{"formula": "Sc3Cu4Si4", "sg": "Immm", "xc": "r²SCAN", "average energy of a set of vacancies [eV]": 1.87}
{"formula": "TiMo7", "sg": "P4/mmm", "xc": "r²SCAN", "average energy of a set of vacancies [eV]": 3.56}
{"formula": "RbIn7", "sg": "R-3m", "xc": "r²SCAN", "average energy of a set of vacancies [eV]": 0.22}
{"formula": "Hf2Co2Ga", "sg": "P4/mbm", "xc": "r²SCAN", "average energy of a set of vacancies [eV]": 1.27}
{"formula": "FeRh5Al4", "sg": "P4/mmm", "xc": "r²SCAN", "average energy of a set of vacancies [eV]": 1.09}
{"formula": "Sc5Ga2Sb2", "sg": "Cmce", "xc": "r²SCAN", "average energy of a set of vacancies [eV]": 1.90}
{"formula": "FeCo3Al2", "sg": "P-3m1", "xc": "r²SCAN", "average energy of a set of vacancies [eV]": 1.66}
{"formula": "Li3LaPd2", "sg": "P6/mmm", "xc": "r²SCAN", "average energy of a set of vacancies [eV]": 0.99}
{"formula": "Hf6Ni16Si7", "sg": "Fm-3m", "xc": "r²SCAN", "average energy of a set of vacancies [eV]": 1.94}
{"formula": "ScFeGa3", "sg": "Pm-3m", "xc": "r²SCAN", "average energy of a set of vacancies [eV]": 0.57}
{"formula": "Y4Ni3Ir", "sg": "Pmm2", "xc": "r²SCAN", "average energy of a set of vacancies [eV]": 1.68}
{"formula": "Y3Zn4Si4", "sg": "Immm", "xc": "r²SCAN", "average energy of a set of vacancies [eV]": -0.14}
{"formula": "Ti3Si2", "sg": "P4/mbm", "xc": "r²SCAN", "average energy of a set of vacancies [eV]": 2.65}
{"formula": "TcCuAl2", "sg": "P4/mmm", "xc": "r²SCAN", "average energy of a set of vacancies [eV]": 1.07}
{"formula": "Mg2RuSi2", "sg": "C2/m", "xc": "r²SCAN", "average energy of a set of vacancies [eV]": 1.50}
{"formula": "Co4Ni3", "sg": "P63/m", "xc": "r²SCAN", "average energy of a set of vacancies [eV]": 1.69}
{"formula": "LaNi4Cu", "sg": "P-6m2", "xc": "r²SCAN", "average energy of a set of vacancies [eV]": 1.17}
{"formula": "V2Si", "sg": "Pnma", "xc": "r²SCAN", "average energy of a set of vacancies [eV]": 2.24}
{"formula": "HoNi4Zn8", "sg": "I4/mmm", "xc": "r²SCAN", "average energy of a set of vacancies [eV]": 1.13}
{"formula": "Hf4Fe3Cu", "sg": "P4/mmm", "xc": "r²SCAN", "average energy of a set of vacancies [eV]": 1.56}
{"formula": "NpRh3Zn2", "sg": "P-3m1", "xc": "r²SCAN", "average energy of a set of vacancies [eV]": 1.07}
{"formula": "CrMn6Ge6", "sg": "P6/mmm", "xc": "r²SCAN", "average energy of a set of vacancies [eV]": 0.94}
{"formula": "Sr3Pd2Cu3", "sg": "Cmcm", "xc": "r²SCAN", "average energy of a set of vacancies [eV]": 1.15}
{"formula": "Sr11Sb10", "sg": "Immm", "xc": "r2SCAN+rVV10", "average energy of a set of vacancies [eV]": 0.54}